- Tl<sub>3</sub>BSe<sub>3</sub> (space group P2<sub>1</sub>/m): HSE electronic permittivity 8.51, refractive index 2.92, birefringence 0.294, reflectance below the gap 0.239, electronic polarisability 32.4 Å³ per formula unit
- SnGeO<sub>4</sub> (space group Cmmm), hole-type charge carriers: r²SCAN + SOC highest power factor over relaxation time (300 K) 4.8 ×10¹⁰ W/(m K² s), highest power factor over relaxation time (600 K) 13 ×10¹⁰ W/(m K² s), highest power factor over relaxation time (900 K) 23 ×10¹⁰ W/(m K² s)